DFT results

Q: What does MACE-MPA-0 (machine-learned potential) give for Ag₃Sn in P6₃/mmc?
A: The energy relative to the Pmmn structure is 0.90 meV/atom.

Task: estimate the DFT-HSE06 result for Fe₄Ga₃Ge in R3.
Answer: density of states within about 0.2 eV of the Fermi level 0.292 states/eV per atom, spin polarisation near the Fermi level -19.32 % and largest spin moment on one atom 2.695 μB

Task: estimate the HLE17 result for K₂Cu₃Br₅ in C2/m.
Answer: calculated smallest direct gap 3.007 eV

Task: estimate the r2SCAN+D3(BJ) result for W₃S₂Se₂Te₂ in P3m1 (P3m1 ordered phase, 0% dissimilar pairs).
Answer: lattice constant a 3.322 Å, lattice constant c 20.46 Å, density 8.738 g/cm³ and mean distance to the nearest neighbour 2.556 Å

Task: estimate the HLE17 result for GaSiO3 in P-31m.
Answer: hole mass (harmonic mean over directions) 0.660 m_e

Task: estimate the TM result for YCoIn5 in P4/mmm (+2.4% uniaxial strain along [001]).
Answer: density of states within about 0.2 eV of the Fermi level 0.382 states/eV per atom

Task: estimate the SCAN result for PtSSe in P3m1 (external pressure of 1.5 GPa).
Answer: calculated band gap 0.00 eV

Q: What does DFT-PBEsol give for Al3ScO6 in R-3?
A: The shear modulus (Hill average) is 83.53 GPa, the Young's modulus (Hill average) is 221.0 GPa, the elastic constant C11 is 315.8 GPa, the elastic constant C12 is 153.7 GPa and the elastic constant C13 is 158.9 GPa.